Calculated properties

At the PBE level, Pb2SnZrS2O4 in No. 87 (remark: doubtful: it includes the strain energy of another functional's geometry) shows a ΔEf of -1.37 eV atom⁻¹.
According to HSE06@PBE, K5NaSe3 in P-62m has a calculated min. direct gap of 2.010 eV.
According to PBE, Cd2Zn6SeS5Te2 in Cmm2 (+2% biaxial strain in the (001) plane, other dimensions held) has an E_strained − E_unstrained of 6.378 meV/atom and an average in-plane stress (σxx + σyy)/2 (tensile > 0) of 2.224 GPa.
At the PBE+D3(BJ) level, AgAsBr4 in No. 12 shows an average Ag-site bond length (6 nearest neighbors) of 2.865 Å.
At the Tersoff (force field) level, Ge9Si7 in Pm (-2.4% biaxial strain in the (100) plane) shows a volume of 20.7 A^3/atom.
At the B3LYP level, BaZrTi2O7 in No. 74 shows a calculated min. direct gap of 4.246 eV.
At the r2SCAN+rVV10 level, As2S3 in C2/m (on the lattice of As2Se3) shows an average electron effective mass of 0.40 mₑ.
At the HSE06 level, PrYO2F2 in No. 160 shows a magnetic moment per atom of 0.33 μB per atom.